HSE12s predicts that the (1 0 0) ordered Cs0.2Rb0.8Br surface (Immm) (9.8-Å-thick slab) has an electron affinity of 1.43 eV.
DFT-HSE06 predicts that a (110) film of Pt3Pd2 (about 8 Å thick ({100} on the underlying cubic axes)) has a work function of 5.45 eV.
DFT (LDA) predicts that the (1 1 0) RuPtNi2 surface (P4/mmm) (7.4-Å-thick slab) has a density of states within about 0.2 eV of the Fermi level of 1.532 states/eV per atom.
OFR2 gives Ta6CN5 (Amm2) (remark: doubtful: it includes the strain energy of another functional's geometry) a formation energy of -1.24 eV/atom.